Computed values

r²SCAN gives amorphous aluminum zirconium lanthanum hafnium oxide (Al0.29Zr0.29La0.25Hf0.17O1.73) (remark: a learned potential made the glass) a dielectric constant κ (static) of 20.258.

r²SCAN gives amorphous ITZO (In:Zn:Sn = 39:32:29) (remark: a learned potential made the glass) a dielectric constant κ (static) of 15.765.

r²SCAN predicts that amorphous Ge23Se68Te9 (remark: a learned potential made the glass) has a dielectric constant κ (static) of 8.428.

r²SCAN predicts that amorphous ITZO (Zn:Sn:In = 38:32:30) (remark: a learned potential made the glass) has a dielectric constant κ (static) of 14.913.

r²SCAN predicts that amorphous ITZO (Sn:In:Zn = 46:32:22) (remark: a learned potential made the glass) has a dielectric constant κ (static) of 16.860.

r²SCAN gives amorphous lanthanum silicon zirconium oxide (La0.64Si0.18Zr0.18O1.68) (remark: a learned potential made the glass) a dielectric constant κ (static) of 21.387.

r²SCAN gives amorphous Zn44Ga28Sn28 oxide (remark: a learned potential made the glass) a dielectric constant κ (static) of 13.937.

r²SCAN gives amorphous Si26Al9.2Ca4.8O38.4N21.6 (remark: a learned potential made the glass) a dielectric constant κ (static) of 7.458.